DFT results

| crystal | symmetry | method | result |
|---|---|---|---|
| orthorhombic In₅As₃Se₃ | Pmm2 | r²SCAN+rVV10 | B/G ratio 2.26; vl 3.39 km/s; transverse acoustic velocity 1.79 km/s; Debye-averaged speed of sound 2.00 km/s; Debye temperature 194 K; κph,min 0.41 W/m·K |
| monoclinic KNa₂Tl₃Br₆ | C2/m | r²SCAN+rVV10 | calculated smallest direct band-gap energy Eg,dir 3.46 eV; calculated Eg^SOC 3.11 eV |
| orthorhombic PbMn₂SnO₈ | Cmmm | r²SCAN+U shifted to the HSE06 gap | index of refraction for a-polarized light (589 nm) 2.65; RI at 589 nm (along b) 2.63; refractive index nc at 589 nm 2.93 |
| monoclinic C₆H₈N₂O₄ | P2₁/c | r²SCAN+rVV10 shifted to the HSE06 gap | direct optical absorption onset E_onset at 1 μm⁻¹ 2.88 eV; calculated absorption edge offset above Eg 0.05 eV; direct optical absorption onset E_onset at 10 μm⁻¹ 2.88 eV; α_direct at λ = 589 nm 0.00 per μm; photovoltaic efficiency limit of a 0.5 μm film from direct optical transitions 5.7 % |
| monoclinic Mg₂Si₂AsP₃ | C2 | r²SCAN shifted to the HSE06 gap | n∞ 2.81; ion-clamped dielectric constant 7.90; RI at 589 nm 3.08; long-wavelength birefringence 0.028; Δn at 589 nm 0.060; direct optical absorption onset E_onset at 1 μm⁻¹ 2.74 eV |
| triclinic AuSnF₆ | P1̄ | r²SCAN+rVV10 | in-plane conduction-band effective mass 31 m_e; density-of-states mass of conduction electrons 22 m_e; 300 K effective density of conduction-band states NC 2.7e+21 cm⁻³; spacing of the two lowest conduction bands in the spin channel of the CBM 0.99 eV; valence-band hole effective mass 14 m_e; in-plane effective mass of holes 10 m_e |
| Sr2Ca2BiSbO | I4mm | r²SCAN+rVV10 | valence-band separation Ev1 − Ev2 0.00 eV |
| Tl2PuGeSe4 | P2/m | HSE06 hybrid DFT | calculated smallest direct band-gap energy Eg,dir 0.30 eV |
| Co21Sn2B6 | Fm-3m | r2SCAN meta-GGA | mean Co Bader volume 10.3 Å³; mean Sn Bader volume 14.8 Å³; mean B Bader volume 7.5 Å³ |
| rhombohedral Rb₄CeNp₃S₈ | R3̄m | r²SCAN+rVV10 | μ0M 0.33 T |
| trigonal Na₂BaMg(PO₄)₂ | P3̄ | r²SCAN shifted to the HSE06 gap | direct optical absorption onset E_onset at 1 μm⁻¹ 7.64 eV; calculated absorption edge offset above Eg 0.55 eV; direct optical absorption onset E_onset at 10 μm⁻¹ 8.55 eV; α_direct at λ = 589 nm 0.00 per μm; photovoltaic efficiency limit of a 0.5 μm film from direct optical transitions 0.0 % |
| RhPdGe2 | P21/m | r2SCAN meta-GGA | minimum rhodium–germanium bond distance d_min 2.43 Å; minimum palladium–germanium bond distance d_min 2.51 Å |
| monoclinic V₃O₃(PO₄)₂ | P2₁/c | r²SCAN+U | ΔHf -2.4 eV per atom |
| tetragonal Pt₆InGe | P4/mmm | r2SCAN meta-GGA | plasma energy ħω_p 2.93 eV; r.m.s. Fermi speed 3.19 ×10⁵ m/s; ρλ 19.4 ×10⁻¹⁶ Ω m²; minimum plasma frequency 2.89 eV; maximum Drude plasma frequency 2.95 eV; resistivity scaling figure of merit ρλ for the best axis 19.1 ×10⁻¹⁶ Ω m² |
| triclinic C₁₆H₂₂CuN₄O₁₀ | P1̄ | r²SCAN+rVV10 | mean atomic volume 9 Å3/atom |
| trigonal HfZr₃Sn₂C₂ | P3m1 | r2SCAN meta-GGA | ε′(633 nm) 3.9; Im(ε) at 633 nm 16 |
| orthorhombic ZrGeSi | Cmcm | r2SCAN meta-GGA | 450 nm reflectance 55 %; 550 nm reflectance 57 %; 633 nm reflectance 57 %; 650 nm reflectance 57 % |
| hexagonal IrZn | P6̄m2 | r2SCAN meta-GGA | partial DOS of Ir 5d states at EF per eV and Ir atom 0.53; partial DOS of Zn 3d states at EF per eV and Zn atom 0.013 |
| monoclinic C₈H₁₄O₄ | P2₁/c | HSE06 hybrid DFT | calculated band gap 5.0 eV |
| orthorhombic CuAgZn | Imm2 | r2SCAN meta-GGA | ΔHf 0.0 eV per atom |
| orthorhombic BaMgAl₂Si | Imm2 | r2SCAN meta-GGA | absorption cross section per unit volume of a small sphere in water from 400 to 700 nm 11 μm²/μm³; absorption cross section per unit volume of a small sphere in water from 700 to 1350 nm 5.3 μm²/μm³ |
| tetragonal SrCu₂Zn₉ | I4₁/amd | r2SCAN meta-GGA | width of the photon-energy range with hyperbolic dispersion 0.00 eV; mean interband ε″ (800–2500 nm) 51 |
| monoclinic Ca₂Ag₃Ge₂ | C2/m | r2SCAN meta-GGA | mean Ca Bader volume 14.3 Å³; mean Ag Bader volume 23.1 Å³; mean Ge Bader volume 25.2 Å³ |
| monoclinic Fr₂Mg₂S₃ | C2/m | r²SCAN+SOC | spin-orbit-induced spin splitting in the valence band 0.00 meV; valence-band linear Rashba/Dresselhaus spin-splitting coefficient 0.00 eV Å; spin splitting of the conduction band 0.00 meV; conduction band spin splitting parameter αc 0.00 eV Å |